Relaxed structures from a DFT study of these cases:
- an O vacancy with 2 N in place of 2 O beside it near the interface of orthorhombic Hf0.5Zr0.5O2(100) on amorphous SiO2
- an O vacancy near the interface of orthorhombic Hf0.5Zr0.5O2(100) on amorphous SiO2

They can include metastable forms and reference structures, such as a clean host or a free molecule. Learned potentials proposed many of the starting structures, and made any amorphous part.

A periodic cell (Hf25N2O171Si37Zr25, charge +2), relaxed in r2SCAN:
260
Lattice="11.3069 0 0 0.0483 11.343 0 0 0 25.8547" pbc="T T T"
O 9.686 7.952 0.007
O 11.21 10.237 0.043
O 6.746 1.011 0.177
O 2.864 5.969 0.175
O 4.942 7.615 0.216
O 7.264 8.79 0.239
O 9.319 1.821 0.276
O 0.331 6.73 0.329
O 4.876 4.05 0.42
O 2.469 10.889 0.392
Zr 2.453 1.808 0.937
Zr 9.122 4.068 0.94
Hf 1.09 4.92 0.931
Hf 3.564 9.253 1.053
Zr 11.305 8.565 1.183
Zr 4.658 5.797 1.268
Zr 6.857 10.637 1.282
Hf 10.489 0.567 1.444
Hf 5.937 2.721 1.369
Hf 8.239 7.36 1.396
O 8.827 10.687 1.75
O 4.276 1.536 1.783
O 10.925 3.641 1.84
O 6.604 6.151 1.86
O 1.869 8.405 1.893
O 7.721 3.27 2.441
O 2.058 3.379 2.423
O 5.339 10.054 2.423
O 0.965 1.052 2.49
O 8.912 5.567 2.588
O 9.928 7.882 2.56
O 3.262 5.556 2.676
O 4.182 7.891 2.66
O 11.065 10.193 2.712
O 6.521 0.975 2.763
O 0.733 6.079 2.949
O 5.326 3.96 3.025
O 7.502 8.649 2.962
O 9.818 1.565 3.133
O 3.031 10.681 3.074
Zr 4.625 0.464 3.622
Zr 0.296 2.808 3.613
Zr 7.083 5.067 3.638
Zr 2.442 7.297 3.607
Zr 9.296 9.651 3.725
Hf 7.988 1.761 4.031
Hf 3.457 4.041 4.003
Hf 10.33 6.26 4.006
Hf 5.667 8.562 3.959
Hf 1.278 10.848 4.01
O 3.515 1.945 4.473
O 10.35 4.191 4.532
O 5.852 6.495 4.471
O 1.271 8.757 4.52
O 8.132 11.053 4.556
O 0.536 1.252 5.105
O 7.338 3.51 5.079
O 2.797 5.782 5.126
O 9.607 8.051 5.06
O 5.096 10.305 5.059
O 1.688 3.538 5.185
O 8.492 5.789 5.228
O 3.976 8.056 5.275
O 10.744 10.345 5.331
O 6.231 1.245 5.351
O 4.717 4.204 5.725
O 0.205 6.485 5.726
O 7.001 8.774 5.678
O 9.204 1.957 5.813
O 2.482 11.035 5.773
Zr 2.354 1.778 6.272
Zr 9.137 4.046 6.281
Zr 4.634 6.315 6.256
Zr 0.12 8.589 6.289
Zr 6.895 10.837 6.299
Hf 5.907 2.83 6.645
Hf 1.428 5.114 6.619
Hf 8.169 7.393 6.58
Hf 3.677 9.643 6.628
Hf 10.406 0.572 6.672
O 6.477 6.203 7.119
O 1.968 8.489 7.144
O 4.2 1.661 7.173
O 10.981 3.97 7.207
O 8.718 10.778 7.231
O 0.879 1.099 7.748
O 7.683 3.404 7.749
O 3.204 5.631 7.685
O 9.93 7.931 7.651
O 5.44 10.182 7.696
O 2.086 3.361 7.774
O 8.843 5.645 7.873
O 4.324 7.943 7.882
O 11.091 10.2 7.946
O 6.57 1.12 8.021
O 7.542 8.491 8.327
O 5.346 3.925 8.406
O 0.814 6.244 8.363
O 9.792 1.739 8.516
O 3.08 10.736 8.457
Zr 0.232 2.854 8.86
Zr 6.98 5.231 8.927
Zr 2.557 7.416 8.885
Zr 9.252 9.66 8.922
Zr 4.768 0.578 8.97
Hf 3.523 4.049 9.2
Hf 10.27 6.362 9.182
Hf 5.726 8.647 9.295
Hf 1.262 10.841 9.311
Hf 7.898 2 9.355
O 5.682 6.549 9.728
O 1.332 8.79 9.726
O 3.622 1.984 9.862
O 8.383 0.005 10.049
O 10.549 4.364 9.997
O 1.733 3.471 10.231
O 2.769 5.773 10.231
O 9.668 8.07 10.203
O 5.205 10.407 10.338
O 0.513 1.244 10.438
O 8.458 5.959 10.441
O 7.245 3.735 10.468
O 10.791 10.271 10.506
O 3.939 8.142 10.609
O 6.247 1.4 10.683
O 7.191 9.047 10.816
O 4.578 4.226 11.118
O 0.062 6.525 11.101
O 9.132 2.347 11.175
O 2.406 10.981 11.277
Hf 9.991 0.578 11.366
Zr 2.378 1.775 11.526
Hf 1.215 4.88 11.525
Zr 0.199 8.49 11.468
Zr 9.062 4.367 11.619
Zr 4.373 6.315 11.551
Zr 6.805 10.944 11.671
Hf 8.253 7.629 11.813
Hf 5.951 3.054 12.15
O 6.359 6.458 12.158
Hf 3.451 9.523 12.292
O 1.873 8.358 12.364
O 8.576 11.108 12.664
O 4.02 1.573 12.761
N 1.624 3.167 12.774
O 10.761 4.354 12.762
O 2.584 5.834 12.838
O 9.801 8.64 12.77
O 8.806 6.071 13.085
O 5.18 10.577 13.072
O 7.58 3.974 13.216
O 6.428 1.353 13.294
O 4.539 7.686 13.28
N 9.909 11.282 13.321
O 7.174 8.487 13.393
Si 6.097 7.33 13.566
Si 5.002 0.723 13.743
O 5.01 3.894 13.779
Si 0.485 3.682 13.879
Si 10.027 9.707 14.013
Si 7.879 5.301 14.19
O 2.839 9.924 14.18
Si 2.231 6.022 14.448
O 0.251 9.416 14.381
O 11.029 2.571 14.723
O 0.998 4.994 14.718
O 6.578 6.2 14.667
O 1.92 7.483 14.979
Si 1.733 9.094 14.994
Si 4.115 4.026 15.055
O 8.992 9.543 15.225
O 3.513 5.472 15.312
O 4.7 0.833 15.363
O 3.018 2.818 15.371
O 8.738 5.038 15.529
O 0.313 0.326 16.006
Si 10.973 1.788 16.12
Si 3.97 1.911 16.315
O 9.414 1.631 16.521
O 4.987 3.409 16.461
O 9.6 7.378 16.501
O 1.641 9.52 16.568
Si 9.159 8.927 16.712
Si 9.424 5.807 16.8
Si 0.501 10.508 17.144
O 0.473 2.642 17.244
O 10.794 5.041 17.154
O 7.42 3.139 17.267
O 10.388 9.738 17.398
O 7.748 9.058 17.526
O 3.565 1.519 17.803
Si 8.621 2.195 17.804
Si 6.032 3.731 17.77
Si 11.05 3.778 18.142
O 6.071 5.279 18.2
O 8.587 5.645 18.154
O 0.92 11.252 18.52
O 7.961 0.981 18.624
O 9.663 3.089 18.672
O 5.447 2.809 18.929
Si 7.025 8.911 18.993
Si 7.335 5.871 19.109
O 5.397 8.988 19.171
Si 4.168 1.896 19.308
O 0.653 4.22 19.375
O 7.333 7.416 19.513
O 1.152 6.843 19.67
Si 8.389 0.125 19.933
O 7.669 10.049 19.94
O 10.013 11.27 19.921
O 4.665 0.568 20.043
Si 0.253 10.905 19.962
O 0.418 9.319 20.097
O 3.222 2.69 20.35
O 2.975 8.682 20.337
O 7.447 4.994 20.448
Si 1.116 5.382 20.376
Si 1.444 8.181 20.548
Si 4.575 8.748 20.575
O 2.616 5.124 20.901
O 0.877 0.38 21.164
O 8.033 0.993 21.223
O 5.058 4.311 21.194
O 5.079 7.416 21.349
Si 3.528 3.916 21.419
Si 4.639 0.164 21.633
O 4.946 9.928 21.622
Si 6.545 4.589 21.731
O 0.162 5.44 21.687
O 1.039 7.873 22.09
O 3.219 0.479 22.273
Si 7.225 1.646 22.426
O 7.167 3.249 22.351
Si 1.647 0.63 22.548
O 5.744 1.001 22.457
O 6.453 5.774 22.826
Si 0.428 6.56 22.837
Si 5.407 7.014 22.886
O 3.322 3.653 23.005
O 1.342 2.102 23.152
O 4.057 6.64 23.672
O 10.376 6.722 23.686
O 6.121 8.224 23.719
O 1.273 10.884 23.684
O 8.057 1.33 23.782
O 1.585 6.163 23.879
Si 2.475 2.815 24.111
Si 2.795 6.905 24.678
O 3.296 1.698 24.932
O 2.632 8.436 25.18
Si 5.876 8.649 25.241
Si 7.935 1.843 25.284
Si 10.184 6.4 25.275
Si 1.167 11.065 25.269
O 1.867 3.549 25.475
O 10.683 4.746 25.521
O 7.446 3.348 25.65
O 5.21 10.07 25.651
O 0.615 1.188 25.805
O 8.64 5.855 25.827

A periodic cell (Hf25N2O171Si37Zr25, charge +2), relaxed in r2SCAN:
260
Lattice="11.3069 0 0 0.0483 11.343 0 0 0 25.8547" pbc="T T T"
O 11.18 10.271 0.05
O 6.728 1.046 0.17
O 2.852 5.996 0.163
O 4.94 7.646 0.221
O 9.302 1.854 0.292
O 0.323 6.758 0.312
O 7.258 8.831 0.251
O 4.866 4.086 0.412
O 2.442 10.906 0.389
Zr 2.433 1.832 0.943
Zr 9.107 4.096 0.929
Hf 1.078 4.946 0.912
Hf 3.546 9.262 1.011
Zr 11.283 8.59 1.175
Zr 4.639 5.825 1.265
Zr 6.829 10.675 1.277
Hf 10.469 0.597 1.446
Hf 5.922 2.754 1.357
Hf 8.225 7.386 1.383
O 4.255 1.581 1.799
O 10.911 3.674 1.838
O 6.589 6.179 1.849
O 8.8 10.726 1.758
O 1.851 8.441 1.879
O 7.696 3.309 2.433
O 2.036 3.41 2.438
O 5.313 10.1 2.424
O 0.935 1.087 2.502
O 8.896 5.598 2.58
O 4.16 7.927 2.645
O 9.902 7.92 2.551
O 3.235 5.591 2.672
O 11.042 10.224 2.709
O 6.501 1.016 2.758
O 0.707 6.123 2.944
O 5.297 3.999 3.02
O 7.477 8.674 2.964
O 9.795 1.603 3.14
O 3.004 10.735 3.103
Zr 4.6 0.512 3.624
Zr 0.27 2.845 3.612
Zr 7.056 5.107 3.626
Zr 2.419 7.335 3.593
Zr 9.265 9.693 3.712
Hf 5.637 8.604 3.947
Hf 7.961 1.801 4.022
Hf 3.43 4.076 4.003
Hf 10.305 6.299 3.994
Hf 1.247 10.888 4.012
O 3.488 1.982 4.504
O 10.324 4.229 4.525
O 5.819 6.536 4.46
O 1.238 8.791 4.512
O 8.094 11.092 4.552
O 9.579 8.09 5.049
O 0.504 1.295 5.122
O 7.311 3.547 5.069
O 2.758 5.819 5.123
O 5.062 10.346 5.066
O 1.668 3.569 5.215
O 8.459 5.831 5.208
O 6.179 1.29 5.343
O 3.94 8.098 5.259
O 10.707 10.388 5.32
O 4.69 4.251 5.719
O 0.165 6.511 5.733
O 6.962 8.819 5.678
O 9.166 1.991 5.82
O 2.439 11.079 5.794
Zr 4.592 6.358 6.242
Zr 2.308 1.815 6.292
Zr 9.113 4.085 6.264
Zr 0.088 8.629 6.271
Zr 6.865 10.885 6.289
Hf 5.873 2.879 6.634
Hf 1.387 5.145 6.628
Hf 8.131 7.433 6.556
Hf 3.652 9.682 6.618
Hf 10.382 0.614 6.671
O 6.436 6.245 7.102
O 1.944 8.515 7.125
O 4.146 1.735 7.222
O 10.954 3.969 7.19
O 8.691 10.82 7.221
O 9.891 7.966 7.634
O 7.643 3.448 7.728
O 3.174 5.66 7.687
O 5.407 10.241 7.706
O 0.846 1.137 7.783
O 8.797 5.694 7.829
O 2.026 3.399 7.861
O 4.304 7.988 7.867
O 11.068 10.22 7.912
O 6.54 1.155 7.983
O 7.514 8.543 8.331
O 5.292 3.962 8.41
O 0.776 6.265 8.369
O 9.774 1.733 8.539
O 3.054 10.775 8.452
Zr 0.18 2.91 8.91
Zr 6.951 5.281 8.899
Zr 2.534 7.458 8.855
Zr 9.235 9.691 8.893
Zr 4.748 0.63 8.959
Hf 10.213 6.398 9.144
Hf 3.482 4.076 9.239
Hf 7.868 2.031 9.319
Hf 5.702 8.713 9.298
Hf 1.231 10.872 9.287
O 5.671 6.626 9.713
O 1.275 8.803 9.685
O 10.334 4.374 9.838
O 3.548 1.98 9.981
O 8.36 11.342 10.042
O 2.751 5.825 10.218
O 9.648 8.104 10.197
O 1.651 3.532 10.404
O 7.246 3.795 10.407
O 8.411 6.018 10.406
O 5.166 10.478 10.35
O 0.464 1.304 10.519
O 10.752 10.311 10.47
O 6.197 1.474 10.607
O 3.907 8.218 10.591
O 7.103 9.03 10.883
O 4.595 4.305 11.068
O 11.331 6.513 11.1
O 9.002 2.325 11.17
O 2.297 10.964 11.19
Hf 9.916 0.584 11.358
Zr 0.173 8.534 11.433
Zr 9.03 4.373 11.531
Zr 4.43 6.41 11.495
Zr 2.321 1.713 11.564
Hf 1.309 5.078 11.611
Zr 6.755 11.003 11.664
Hf 8.24 7.634 11.828
Hf 5.975 3.109 12.112
O 6.384 6.421 12.163
O 1.839 8.425 12.344
Hf 3.43 9.605 12.312
O 10.879 3.972 12.423
O 8.54 11.12 12.686
O 2.677 6.017 12.78
O 9.812 8.635 12.766
O 3.611 1.058 12.958
O 8.859 5.956 13.039
O 6.201 1.319 13.123
N 1.949 3.343 13.121
O 5.264 10.442 13.126
O 7.532 3.937 13.216
O 4.586 7.71 13.251
N 9.902 11.266 13.31
O 7.255 8.38 13.469
O 4.687 3.516 13.58
Si 6.115 7.283 13.587
Si 4.913 0.574 13.821
Si 0.427 3.755 13.797
Si 10.036 9.693 14.024
Si 7.89 5.254 14.188
O 0.653 5.356 14.202
O 2.835 9.919 14.2
Si 3.248 3.56 14.289
Si 2.146 6.083 14.362
O 0.253 9.371 14.413
O 11.055 2.673 14.717
O 6.569 6.118 14.65
Si 1.741 9.106 15.047
O 3.089 5.001 15.076
O 2.035 7.499 15.055
O 8.993 9.533 15.223
O 4.854 0.775 15.427
O 2.949 2.45 15.44
O 8.769 5.026 15.514
O 0.305 0.343 15.947
Si 11.035 1.831 16.104
Si 4.153 1.929 16.385
O 9.481 1.701 16.505
O 9.61 7.365 16.503
O 5.099 3.242 16.595
O 1.626 9.56 16.604
Si 9.156 8.914 16.714
Si 9.446 5.788 16.804
O 10.836 5.025 17.111
Si 0.465 10.56 17.133
O 0.568 2.672 17.201
O 7.528 3.138 17.401
O 10.371 9.758 17.386
O 7.749 9.037 17.522
Si 8.727 2.183 17.849
Si 6.064 3.622 17.84
O 3.684 1.451 17.866
Si 11.137 3.781 18.127
O 8.641 5.612 18.17
O 6.112 5.188 18.273
O 0.756 0.025 18.491
O 8.158 0.89 18.615
O 9.802 3.051 18.712
Si 7.057 8.873 19.003
O 5.591 2.721 19.094
Si 7.372 5.813 19.125
O 5.437 8.976 19.209
O 0.751 4.247 19.339
Si 4.26 1.841 19.357
O 7.362 7.372 19.494
O 1.247 6.845 19.666
Si 8.446 0.071 19.977
O 0.559 9.34 19.985
O 7.723 9.999 19.951
Si 0.302 10.919 19.971
O 4.678 0.497 20.126
O 10.054 11.179 20.155
O 3.309 2.659 20.402
Si 1.184 5.387 20.372
O 3.051 8.667 20.411
O 7.534 4.998 20.504
Si 1.511 8.19 20.537
Si 4.649 8.732 20.625
O 2.658 5.106 20.942
O 1.008 0.379 21.134
O 7.987 0.984 21.204
O 5.107 4.357 21.229
Si 3.592 3.905 21.436
O 5.156 7.386 21.372
Si 4.68 0.12 21.708
O 0.188 5.462 21.655
O 5.023 9.887 21.702
Si 6.601 4.59 21.76
O 1.005 7.916 22.06
O 3.271 0.41 22.39
Si 7.237 1.634 22.44
O 7.188 3.236 22.387
O 5.766 0.982 22.538
Si 1.696 0.622 22.558
Si 0.426 6.587 22.803
O 6.51 5.757 22.884
Si 5.459 6.989 22.91
O 3.384 3.656 23.034
O 1.395 2.103 23.15
O 4.09 6.64 23.685
O 10.377 6.732 23.667
O 6.16 8.211 23.741
O 1.23 10.903 23.687
O 8.095 1.323 23.791
O 1.592 6.2 23.846
Si 2.51 2.828 24.115
Si 2.805 6.917 24.652
O 3.312 1.721 24.972
O 2.643 8.451 25.155
Si 5.88 8.671 25.24
Si 7.93 1.866 25.276
Si 10.177 6.424 25.255
Si 1.137 11.093 25.268
O 1.867 3.568 25.473
O 10.674 4.769 25.512
O 7.438 3.373 25.638
O 5.203 10.093 25.639
O 0.597 1.217 25.812
O 8.632 5.882 25.816
O 9.675 7.975 25.846

A periodic cell (Hf25N2O171Si37Zr25, charge +3, net moment 1 μB), relaxed in r2SCAN:
260
Lattice="11.3069 0 0 0.0483 11.343 0 0 0 25.8547" pbc="T T T"
O 11.165 10.256 0.04
O 2.794 5.975 0.053
O 6.735 1.052 0.153
O 4.691 7.776 0.23
O 9.3 1.859 0.286
O 0.306 6.731 0.271
O 7.146 8.795 0.274
O 2.432 10.845 0.344
O 4.852 4.139 0.423
Zr 9.088 4.094 0.926
Hf 1.036 4.918 0.915
Zr 2.434 1.83 0.951
Zr 4.599 5.91 1.215
Zr 11.307 8.564 1.152
Hf 5.906 2.78 1.34
Hf 3.637 9.515 1.347
Zr 6.861 10.703 1.27
Hf 10.477 0.591 1.432
Hf 8.215 7.392 1.369
O 1.938 8.416 1.743
O 8.813 10.71 1.726
O 4.264 1.561 1.8
O 10.897 3.67 1.842
O 6.538 6.216 1.823
O 7.691 3.313 2.419
O 2.025 3.409 2.44
O 0.956 1.074 2.496
O 9.917 7.917 2.528
O 5.365 10.119 2.48
O 3.229 5.593 2.612
O 8.865 5.613 2.57
O 6.519 1.029 2.742
O 4.177 7.949 2.741
O 11.062 10.214 2.688
O 0.704 6.143 2.905
O 5.303 3.964 3.038
O 7.503 8.658 2.981
O 3.037 10.706 3.043
O 9.806 1.59 3.125
Zr 0.273 2.842 3.62
Zr 7.045 5.105 3.62
Zr 2.411 7.314 3.599
Zr 4.677 0.56 3.677
Zr 9.283 9.685 3.706
Hf 7.983 1.81 4.015
Hf 3.437 4.079 3.984
Hf 10.297 6.302 3.984
Hf 5.686 8.588 4.008
Hf 1.246 10.895 4.011
O 3.489 1.983 4.48
O 10.334 4.234 4.508
O 5.844 6.529 4.478
O 1.263 8.793 4.465
O 8.102 11.092 4.532
O 9.592 8.088 5.039
O 0.511 1.292 5.105
O 7.319 3.553 5.057
O 2.774 5.818 5.09
O 5.072 10.351 5.069
O 1.682 3.565 5.214
O 8.476 5.829 5.209
O 6.172 1.296 5.311
O 3.975 8.089 5.307
O 10.744 10.383 5.297
O 4.687 4.248 5.712
O 0.196 6.518 5.697
O 6.985 8.824 5.699
O 2.465 11.078 5.749
O 9.175 1.992 5.796
Zr 2.317 1.815 6.299
Zr 9.122 4.084 6.27
Zr 4.6 6.348 6.266
Zr 0.104 8.621 6.267
Zr 6.879 10.894 6.296
Hf 5.875 2.888 6.633
Hf 1.39 5.14 6.628
Hf 8.147 7.423 6.57
Hf 3.66 9.684 6.63
Hf 10.387 0.614 6.664
O 6.446 6.247 7.109
O 1.951 8.513 7.112
O 4.157 1.734 7.204
O 10.968 3.979 7.177
O 8.708 10.81 7.197
O 9.914 7.955 7.622
O 7.644 3.449 7.712
O 3.175 5.655 7.683
O 5.422 10.236 7.692
O 0.853 1.135 7.752
O 8.801 5.691 7.832
O 2.035 3.393 7.871
O 4.304 7.99 7.892
O 11.073 10.219 7.899
O 6.553 1.153 7.955
O 7.532 8.538 8.338
O 5.292 3.957 8.405
O 0.783 6.264 8.354
O 3.054 10.796 8.431
O 9.783 1.748 8.483
Zr 0.193 2.894 8.918
Zr 6.952 5.276 8.912
Zr 2.548 7.446 8.864
Zr 9.246 9.685 8.892
Zr 4.763 0.621 8.957
Hf 10.225 6.383 9.143
Hf 7.889 2.017 9.298
Hf 3.49 4.066 9.265
Hf 5.713 8.706 9.31
Hf 1.229 10.876 9.28
O 5.669 6.616 9.715
O 1.284 8.795 9.66
O 10.341 4.363 9.827
O 3.566 1.965 10.01
O 8.382 11.335 9.988
O 2.757 5.819 10.233
O 9.658 8.092 10.196
O 5.177 10.469 10.305
O 1.661 3.523 10.42
O 7.278 3.773 10.389
O 8.419 6.013 10.413
O 0.485 1.287 10.469
O 10.755 10.308 10.467
O 6.221 1.466 10.592
O 3.906 8.22 10.62
O 7.104 9 10.904
O 9.058 2.306 11.137
O 4.627 4.311 11.069
O 0.042 6.486 11.086
O 2.267 10.912 11.178
Hf 9.848 0.53 11.402
Zr 0.198 8.514 11.386
Zr 9.044 4.363 11.521
Zr 4.438 6.425 11.512
Zr 2.302 1.657 11.564
Hf 1.324 5.059 11.64
Zr 6.744 10.98 11.694
Hf 8.257 7.631 11.846
Hf 5.981 3.07 12.079
O 6.401 6.443 12.157
O 10.886 3.975 12.442
O 1.813 8.401 12.381
Hf 3.386 9.616 12.399
O 8.523 11.101 12.584
O 2.698 5.972 12.821
O 9.882 8.655 12.775
O 3.546 0.861 12.98
O 8.863 5.936 13.037
O 6.161 1.27 13.102
N 1.946 3.263 13.121
O 7.53 3.91 13.185
O 5.279 10.368 13.156
O 4.599 7.698 13.276
N 10.704 11.071 13.321
O 4.658 3.362 13.534
O 7.303 8.346 13.515
Si 6.131 7.276 13.601
Si 4.902 0.506 13.833
Si 0.432 3.687 13.806
Si 10.187 9.556 14.112
Si 7.88 5.222 14.17
Si 3.247 3.441 14.285
O 0.702 5.267 14.268
O 2.779 9.823 14.29
Si 2.209 5.979 14.421
O 11.048 2.534 14.649
O 6.556 6.074 14.636
O 0.248 8.952 14.674
O 3.151 4.87 15.084
O 2.209 7.358 15.195
Si 1.796 8.935 15.199
O 9.055 9.64 15.229
O 4.872 0.702 15.44
O 2.947 2.334 15.436
O 8.754 4.977 15.495
O 0.302 0.24 15.97
Si 11.044 1.749 16.078
Si 4.162 1.855 16.392
O 9.509 7.359 16.435
O 9.489 1.639 16.48
O 5.105 3.174 16.572
Si 9.137 8.924 16.703
O 1.676 9.484 16.726
Si 9.421 5.777 16.766
O 10.831 5.031 17.046
O 0.576 2.654 17.118
Si 0.477 10.475 17.186
O 7.536 3.094 17.38
O 10.382 9.672 17.434
O 7.721 9.089 17.481
Si 8.746 2.152 17.824
Si 6.071 3.588 17.807
O 3.696 1.409 17.883
Si 11.152 3.776 18.041
O 6.119 5.163 18.205
O 8.653 5.591 18.152
O 0.785 11.307 18.534
O 8.194 0.868 18.612
O 9.833 3.039 18.651
Si 7.039 8.892 18.965
O 5.593 2.728 19.089
Si 7.358 5.808 19.071
O 0.808 4.252 19.217
O 5.423 9.021 19.196
Si 4.271 1.838 19.364
O 7.326 7.374 19.402
O 1.293 6.856 19.643
O 7.73 9.98 19.938
Si 8.441 0.058 19.986
Si 0.286 10.897 20.026
O 0.535 9.319 20.134
O 4.703 0.511 20.153
O 10.044 11.174 20.221
Si 1.156 5.376 20.294
O 3.315 2.658 20.404
O 3.055 8.698 20.445
O 7.5 5.023 20.471
Si 1.537 8.162 20.579
Si 4.658 8.771 20.619
O 2.568 5.065 20.995
O 1.013 0.409 21.137
O 7.935 0.983 21.186
O 5.066 4.421 21.22
O 5.177 7.417 21.347
Si 3.572 3.902 21.443
O 0.039 5.45 21.483
Si 4.689 0.135 21.732
Si 6.576 4.618 21.73
O 5.043 9.903 21.716
O 1.097 7.768 22.108
O 3.271 0.401 22.409
Si 7.22 1.657 22.429
O 7.152 3.257 22.352
Si 1.698 0.624 22.562
O 5.755 1 22.581
Si 0.361 6.439 22.724
O 6.514 5.787 22.866
Si 5.438 6.993 22.878
O 3.417 3.622 23.046
O 1.399 2.097 23.175
O 4.034 6.548 23.564
O 10.362 6.678 23.638
O 1.511 5.817 23.695
O 1.222 10.887 23.675
O 8.106 1.367 23.769
O 6.01 8.219 23.794
Si 2.525 2.812 24.127
Si 2.688 6.638 24.433
O 2.261 8.209 24.815
O 3.328 1.71 24.993
Si 10.154 6.409 25.234
Si 7.932 1.88 25.261
Si 5.74 8.716 25.285
Si 1.12 11.076 25.255
O 1.875 3.544 25.496
O 10.648 4.746 25.508
O 7.424 3.381 25.632
O 5.153 10.171 25.726
O 0.604 1.202 25.811
O 8.615 5.879 25.809
O 9.666 7.972 25.825
